compound  method  remark  unrelaxed interfacial cleavage energy [J m⁻²]  sheet-to-surface distance [Å]  contact work function [eV]  change in vacuum level upon adsorption of the 2D material [eV]
Cd(0001) contact to ML MoS2  r²SCAN+rVV10  -  0.506  3.115  3.849  0.621
Sc(0001) contact to ML antimonene  r²SCAN+rVV10  the sheet didn't stay whole  3.231  2.265  3.501  0.792